r²SCAN+rVV10 run on GeSe in non-crystalline form, reaction Ge-Ge + H2O → Ge-OH + H-Ge of one molecule with one Ge-Ge bond, at one 2.56 Å bond picked as typical, with the attacked Ge bonded to 1 Se and 2 Ge, and the leaving Ge to 1 Se and 3 Ge at angles of 98°, 128° and 132° to the bond, at the transition state (remark: a learned potential made the glass; the attacked bond doesn't fully break) finished: Bader charge on the attacked Ge atom = 0.70 e, Bader charge on the leaving Ge atom = 0.36 e, QTAIM charge of the molecule's O atom = -1.19 e, AIM charge on the hydrogen atom being transferred = 0.14 e
r²SCAN+rVV10 run on amorphous GeS2, reaction Ge-S + HBr → Ge-Br + H-S of one molecule with one Ge-S bond, at one 2.21 Å bond picked for a low transition state, with the attacked Ge bonded to 4 S, and the leaving S to 2 Ge at an angle of 99° to the bond, before the molecule comes (remark: a learned potential made the glass) finished: Bader charge on the attacked Ge atom = 1.40 e, Bader charge on the leaving S atom = -0.69 e
r²SCAN+rVV10 run on GeO2 in non-crystalline form, reaction Ge-O + HBr → Ge-Br + H-O of one molecule with one Ge-O bond, at one 1.75 Å bond picked for a low transition state, with the attacked Ge bonded to 4 O, and the leaving O to 2 Ge at an angle of 127° to the bond, at the transition state (remark: a learned potential made the glass; the highest of 2 saddles) finished: Bader charge on the attacked Ge atom = 2.48 e, Bader charge on the leaving O atom = -1.25 e, QTAIM charge of the molecule's Br atom = -0.55 e, AIM charge on the hydrogen atom being transferred = 0.54 e